Computed values

Crystal; Case; Functional; Remark; Result
Cl substituting for Co at the Σ9 (221)[1-10] symmetric tilt grain boundary in fluorite CoSi2; one solute atom per 1.27 nm²; GGA-PBEsol; not checked against measurements; segregation energy at the most stable site, relative to a substitutional site in bulk CoSi2 (negative = favorable segregation) -0.22 eV
Mn-for-Si substitution at the β-Si3N4(0001)/Si-terminated CoSi2(111) CSL interface; one solute atom per 0.49 nm², matched at 4:1 surface cells, rotated by 0°, Si3N4 strained by -1.2% and -1.2%; r²SCAN; "not checked against measurements; an idealized interface, with no sites tried inside the Si3N4"; segregation energy at the most stable site, relative to a substitutional site in bulk CoSi2 (negative = favorable segregation) -0.20 eV
substitution of Si by B at the coincidence interface formed by the Si-terminated (111) surface of CoSi2 and the Ta-terminated (0001) surface of WC-type TaN; substituting on the most open Si site, one solute atom per 0.86 nm², matched at 7:12 surface cells, rotated by 10.9°, TaN strained by -2.2% and -2.2%; r²SCAN; "not checked against measurements; an idealized interface, with no sites tried inside the TaN"; segregation energy E_seg (zero: solute substituting in bulk CoSi2, negative: bound) -0.94 eV